formula & space group & case & functional & remark & theoretical VBM–CBM gap [eV] & experimental value \\
\hline
rock-salt PbTe & Fm-3m & - & HSEsol & - & 1.00 & band gap = 0.3 eV (rock-salt) \\
TaWCN & Pmm2 & ε_[001] = -1.5%, uniaxial & WC & - & 0.00 & - \\
Ti$_{2}$PtPdSi$_{2}$ & Pmn2$_{1}$ & ε_[001] = -1.2%, uniaxial & PBE & - & 0.00 & - \\
SbSe$_{2}$ & C2/c & - & HSE06 & doubtful: the step to a band edge, which was taken from another method's bands, may not hold here & 0.64 & - \\
NaLaHf$_{2}$O$_{6}$ & Amm2 & 2 GPa & SCAN & - & 4.23 & - \\
cadmium sulfide & P$\bar{6}$m2 & - & PBE & - & 0.00 & CdS (P63mc): band gap = 2.45 eV (298 K) \\
beryllium chloride & P$\bar{3}$m1 & ε_[1$\bar{1}$00] = +1.6%, uniaxial & GW (G₀W₀@PBE) & - & 8.00 & - \\
ScIn2AlO6 & R3 & - & HSE06 & - & 4.53 & - \\